| Formula | Space group | Case | Method | Remark | Result |
|---|---|---|---|---|---|
| (10-10)-oriented Co1 Ga3 La3 Sn2 surface | P-62m | film 12.8 angstroms in thickness | r2SCAN | - | density of states within about 0.2 eV of the Fermi level 0.562 states/eV per atom |
| (110)-oriented Ag1 In5 Mg4 surface | P4/mmm | film 6.8 angstroms in thickness | HSE03 | doubtful | density of states within about 0.2 eV of the Fermi level 0.415 states/eV per atom |
| (11-20)-oriented Fe1 O2 Pt1 surface | R-3m | film 6.9 angstroms in thickness | r2SCAN | doubtful | density of states within about 0.2 eV of the Fermi level 0.473 states/eV per atom |
| α-tin | - | - | PBEsol | - | density of states within about 0.2 eV of the Fermi level 0.070 states/eV per atom |
| (110)-oriented Hf1 Pd1 Ta1 Ti1 surface | P4mm | film 11.4 angstroms in thickness | LDA | - | density of states within about 0.2 eV of the Fermi level 1.181 states/eV per atom |
| (10-10)-oriented Ga3 Rh1 Y2 surface | P63/mmc | film 9.4 angstroms in thickness | r2SCAN | - | density of states within about 0.2 eV of the Fermi level 0.433 states/eV per atom |
| (110)-oriented ordered W0.5Mo0.5GeSi surface | P4/mmm | film 9.2 angstroms in thickness | HSE12s+SOC | - | density of states within about 0.2 eV of the Fermi level 0.418 states/eV per atom |
| Co1 Fe1 Ni3 | I4mm | - | r2SCAN+rVV10 | - | density of states within about 0.2 eV of the Fermi level 0.885 states/eV per atom; spin polarisation near the Fermi level -70.52 %; largest spin moment on one atom 2.931 μB |